Computed values

* the gas-phase oxidative addition Rh(C2H4)2(acac) + SiH4 → RhH(C2H4)2(SiH3)(acac), acac: acetylacetonate: transition-state theory with Eckart tunneling on PBE0-D3(BJ)//ωB97X-D3(BJ) (remark: the same calculation in ωB97M-V missed its lab check on rates; may be far slower at low pressure) log₁₀[k∞(100 °C)/(cm³ molec⁻¹ s⁻¹)] -16.9, log₁₀[k∞(200 °C)/(cm³ molec⁻¹ s⁻¹)] -16.2, log₁₀[k∞(300 °C)/(cm³ molec⁻¹ s⁻¹)] -15.7, log₁₀[k∞(400 °C)/(cm³ molec⁻¹ s⁻¹)] -15.3
* H₂S on aminated monoclinic-phase HfO₂(001), 3.8 μ₂-NH₂ and 3.8 μ₂-OH per nm², coverage 0.95 per nm², intact: r²SCAN+rVV10 (remark: the surface is metastable, as it has a lower form) shortest bond from adsorbate S to surface Hf 3.07 angstrom, closest H···O hydrogen-bonding contact, adsorbate S-H as donor 1.89 angstrom, largest-magnitude change in S-H bond length on adsorption (signed) 0.029 angstrom
* MoO₂F₂ + SiH₄ → MoH(O)(SiH₃O)F₂ (addition, gas phase): CCSD(T)//ωB97X-D3(BJ) (remark: not checked against measurements; its basis overbinds saddles with such heavy atoms, so the barrier is probably too low) H(TS) − H(separated reactants) at 298 K on the singlet (S = 0) surface 76.2 kJ mol⁻¹
* β-Si₃N₄(0001) with 6.0 × 10¹⁴ cm⁻² OH and 6.0 × 10¹⁴ cm⁻² NH, reaction O-H* + HfCp(OMe)3 → O-Hf(OMe)3* + CpH (HfCp(OMe)3 = (cyclopentadienyl)trimethoxohafnium), 1.50 nm² cell: rev-vdW-DF2//r²SCAN+rVV10 (remark: not checked against measurements; the slab has a lower form) reaction energy to the adsorbed products, relative to the separated reactants -0.67 eV, reaction energy including product desorption, relative to the separated reactants -0.39 eV, reaction energy from the separated reactants to the separated products, with the surface annealed -0.56 eV, desorption energy of the gaseous by-product 0.27 eV
* the reaction CpH* → (Cp)* + H* on Al/Ni-terminated NiAl(110) precovered with 6.4 Al(CH3) per nm², 0.94 nm² cell: r²SCAN+rVV10//rev-vdW-DF2 (remark: the same calculation in rev-vdW-DF2 missed its lab check on clean surfaces' barriers; the layer rearranges into a higher form than its reference, and a lower one may exist; it binds differently on the clean surface) ETS(covered) − ETS(clean), both relative to the gas phase 2.10 eV
* Hf3P2 [Pnma], r2SCAN structure, axes b < c < a: LAK + Boltzmann transport with a constant mean free path (remark: not checked against measurements) transverse ordinary magnetoresistance Δρ/ρ0 (three-axis mean, B × mean free path = 100 T·nm) 2.8 %, transverse ordinary magnetoresistance Δρ/ρ0 (three-axis mean, B × mean free path = 1000 T·nm) 55 %, relative resistivity change from orbital motion in a longitudinal magnetic field, averaged over three axes at Bℓ = 100 T nm 1.0 %, relative resistivity change from orbital motion in a longitudinal magnetic field, averaged over three axes at Bℓ = 1000 T nm 16 %
* Si₂N₂O [Cmc2₁], H-P pair (Hᵢ–P_Si), charge +1, spin 1/2, about C1 symmetry, nucleus: N with 3 Si at 1.72 to 1.73 Å, 2.52 Å from the atom with the most spin: r²SCAN on HSE06 geometries (remark: this charge is never the stable one; in a test radical the isotropic part was over 25% off the all-electron value) isotropic hyperfine parameter A_iso of ¹⁴N 7.36 MHz, nitrogen-14 anisotropic hyperfine parameter (A∥ − a)/2 2.41 MHz
* gas-phase reaction Ru(acac)2 → Ru(acac) + acac, acac: acetylacetonato: a collision-limit estimate on PBE0-D3(BJ) (remark: not checked against measurements; a ground state's spin is unsure) log10 of an upper bound on the high-pressure rate constant in s⁻¹ at 200 °C -27.5, log10 of an upper bound on the high-pressure rate constant in s⁻¹ at 300 °C -19.0, log10 of an upper bound on the high-pressure rate constant in s⁻¹ at 400 °C -13.1
* isolated Xe⁰–Lu⁰ atom pair, lowest electronic state found, classical scattering by the repulsive part of the potential, by centre-of-mass energy: scalar-relativistic CCSD(T) (remark: not checked against measurements; less sure, as one determinant describes the pair poorly) σMT(E = 100 eV) 6.05 Å², σMT(E = 300 eV) 3.75 Å²
* oxygen vacancy in amorphous indium–gallium–zinc oxide (In:Ga:Zn atomic ratio 5:1:6), 162-atom sample no. 1: HISS (remark: a learned potential made the glass; not checked against measurements; the highest saddle's energy is only estimated) long-range migration enthalpy Em from the ground-state site, q = +2 1.33 eV
* SiCl₃I/t-MoSi₂(112) (Si-terminated): r²SCAN+rVV10//rev-vdW-DF2 (remark: the same calculation in rev-vdW-DF2 missed its lab check on binding energies) free energy of adsorption with harmonic vibrational contributions at 200 °C and 10 Pa 0.75 eV, free energy of adsorption with harmonic vibrational contributions at 300 °C and 10 Pa 1.00 eV, free energy of adsorption with harmonic vibrational contributions at 400 °C and 10 Pa 1.25 eV
* the product complex of the gas-phase protolysis Pt(acac)2 + HCl → Pt(acac)Cl + Hacac, singlet; Hacac: acetylacetone (enol), acac: acetylacetonate: ωB97X-D3(BJ) entropy relative to the separated reactants at 298 K and 1 bar -124.5 J/(mol K), r(O–H) for the extra bond linking the two reactants 1.68 angstrom, Mayer bond order of the extra oxygen–hydrogen bond connecting the two reactant fragments 0.13, total Hirshfeld charge of the reactant 1 fragment 0.16 e
* Mo5/Ta(110), unreacted with the surface: r²SCAN+rVV10 (remark: this method missed its lab check) energy of the heaped or upright form less the flat-lying form 1.20 eV
* an adlayer of Cp on Si-terminated TaSi2(10-12), 2.04 nm² cell: rev-vdW-DF2 (remark: the surface itself rearranges) work function for an areal density of 5.4 adsorbates per nm² 3.89 eV, Δq_Bader per adsorbate (mean, negative for electron gain) at 5.4 nm⁻² -0.72 e
* the midpoint of the slip by 1/6[11-2] on (111) in a random fcc Au0.5Pd0.5 alloy, without segregation: PBEsol on r²SCAN geometries (remark: not checked against measurements) generalised stacking fault energy 187 mJ/m²
* 2×1-reconstructed clean Ge(001), neutral Sn atom on Ge's site, 1.28 nm² cell: HSE06-D3(BJ)//r²SCAN+rVV10 (remark: r2SCAN+rVV10 missed its lab check; includes a rearrangement of the surface) energy change on moving the atom from the ninth to the third layer, beneath a dimer row -0.04 eV
* amorphous indium gallium zinc oxide with an atomic ratio of In:Ga:Zn = 1:3:6, Zn atom (neighbours O at 1.92, 1.98, 2.15, 2.22 and 2.30 Å; nearest metal Ga at 2.80 Å; 3.67 Å from the defect) at interstitial H (charge +1; as a hydroxyl; nearest metals Zn at 2.4 Å, Ga at 2.4 Å, Ga at 2.5 Å, Ga at 2.5 Å and Zn at 2.6 Å): HSE06 ΔSCF on r²SCAN geometries (remark: not checked against measurements; a learned potential made the glass; includes a lasting rearrangement of the glass; without the cell's charged background, about 0.2 eV higher per unit of positive charge) zinc 2p core-level binding energy minus its mean value in the film without defects -0.24 eV
* nitrogen substituting for oxygen in amorphous indium gallium zinc oxide (In:Ga:Zn = 1:1:4), at an O site originally bonded to Ga at 1.85 Å, Ga at 1.85 Å, Zn at 1.92 Å: r2SCAN (remark: a learned potential made the glass; not checked against measurements, and a related check on crystals missed; one site in one model) transition level ε(+1/−1) measured from the VBM 0.43 eV
* aqueous cleavage of the Ti-N bond of Ti(NH2)3-NHTi(NH2)3 (a cluster model of a nitrogen-rich nitride of Ti) by acid hydrolysis with H3O⁺, 3 further explicit waters, etchant at 1 mol/L, hydrolysis: ωB97M-V/C-PCM//B3LYP-D4 (remark: this method missed its lab check; the change with temperature is unreliable; the metal has fewer neighbors than in many solids, so may react far more easily than its film; the metal may hold too few waters; ωB97M-V's barriers on metals are below measured ones; forms with a further bridge, which can be much lower, were left out) common logarithm of the transition-state theory (TST) rate per bond per second in 1 molar etchant at 80 °C 6.0, common logarithm of the transition-state theory (TST) rate per bond per second in 1 molar etchant at 160 °C 7.3
* aqueous reaction CH6O6Si4 (SMILES C[Si]12O[SiH]3O[SiH](O[SiH](O3)O1)O2) + HF → CH7FO6Si4 (SMILES C[Si]1(F)O[SiH]2O[SiH](O)O[SiH](O2)O1), undissociated molecules at 1 mol/L in pure water, no explicit solvent: ωB97M-V/SMD//B3LYP-D4 (remark: checked against only a few measurements; the continuum hydrates HF too weakly) Gibbs free energy of reaction at 25 °C -74.3 kJ mol⁻¹, reaction energy (electronic, no ZPE or thermal corrections) -106.9 kJ mol⁻¹
* 1T-HfS₂-monolayer-supported Co4 cluster, unreacted with the surface: rev-vdW-DF2 (remark: the same calculation in r2SCAN+rVV10 missed its lab check; the flat form isn't level) energy of the heaped or upright form less the flat-lying form 1.96 eV
* TiN [Fm-3m], random substitution of titanium by aluminum, 5.8 per 100 lattice sites, or 12% of the Ti sites, atoms at rest, averaged over directions: LDA + Kubo-Greenwood on PBEsol geometries (remark: not checked against measurements) residual (zero-temperature) resistivity 26.5 μΩ·cm, ratio of residual resistivity ρ0 to defect content 4.6 μΩ cm per % of sites
* extra Ru atom in organosilicate glass (SiCOH) with one methyl group to three Si, charge 0, mean over cells: r2SCAN (remark: the glass is a bond-switching model) Bader charge of Ru at the start of migration 0.03 e, total magnetisation at the starting point of the migration path 0.7 μB, closest-atom distance from Ru at the starting site for migration 1.72 angstrom, glass strain energy at the initial minimum of the migration path 6.55 eV
* zinc-blende BAs, substitutional Hf impurity at the B site, charge +1, Hf relaxed off the site, no free-carrier scattering, 1e20 defects/cm³: HSE06 (partly with r²SCAN force constants) + T-matrix and Boltzmann transport (remark: the same calculation in r2SCAN missed its lab check on dopants that give free carriers; from a small supercell, whose images affect the defect strongly) lattice thermal conductivity at 300 K with defect scattering from the mass difference only 127 W m-1 K-1, LTC at 300 K with the defect modelled solely by changes in interatomic force constants 118 W m-1 K-1